[RPBE ΔSCF on r2SCAN+rVV10 geometries] uncovered (110) face of molybdenum, surface Mo atom (bonded to 10 Mo, and to Si of the adsorbate; 0.1 Å above the adsorbate-free surface's top heavy atom) beside the adsorbed product of the step SiH2Cl2 → SiH2Cl* + Cl*, surface coverage 0.89 nm⁻² (remark: its lab check passed, but had no case like this; the product may have lower forms): Mo 3d5/2 core-level binding energy (CLBE, Fermi-level reference, aligned to one measured peak) = 227.65 eV, binding energy offset of the molybdenum 3d5/2 photoemission peak from the substrate's own peak = -0.25 eV